Calculated properties

Sr<sub>3</sub>Fe<sub>2</sub>O<sub>5</sub> [Immm], transition: Néel by HSE06 fit to orders -> mean-field T_N from exchange constants fitted to magnetic orderings in HSE06 410 K, Weiss temperature θ from exchange constants fitted to HSE06 spin-configuration energies -404 K, magnon band width W<sub>mag</sub> (HSE06 fit to spin configurations) 54 meV, magnon velocity from HSE06 energy mapping 23.5 km s⁻¹
Fe<sub>2</sub>O(PO<sub>4</sub>) [C2/c], transition: Néel by HSE06 fit to orders -> mean-field T_N from exchange constants fitted to magnetic orderings in HSE06 631 K, Weiss temperature θ from exchange constants fitted to HSE06 spin-configuration energies 195 K, magnon band width W<sub>mag</sub> (HSE06 fit to spin configurations) 140 meV, magnon velocity from HSE06 energy mapping 11.3 km s⁻¹